Computed values

1. tetragonal GeSiO4 [I-4]: r²SCAN lowest ω_opt(Γ) (< 0 if imaginary) 153.2 cm⁻¹, mean phonon thermal conductivity κph at a temperature of 300 K 14.94 W/(m·K), lattice contribution to the thermal conductivity normal to the c axis at room temperature 16.74 W/(m·K), c-axis κ_lat at room temperature 11.35 W/(m·K), mean κ_lat of the monoisotopic crystal at room temperature 15.10 W/(m·K)